{"compound": "wurtzite zinc oxide", "space_group": "P63mc, #186", "system": "Zn vacancy paired with H at an interstitial site, charge +1, spin 1, about Cs symmetry, nucleus: Zn with 4 O at 1.94 to 2.01 Å, 2.01 Å from the atom with the most spin, mean of 2 alike, the lower in isotropic coupling's size of 2 such", "method": "DD-PBE0 on HSE06 geometries", "⁶⁷Zn quadrupolar coupling constant CQ [MHz]": 17.3, "integrated spin magnetization in the atom's Voronoi volume [electrons]": 0.006}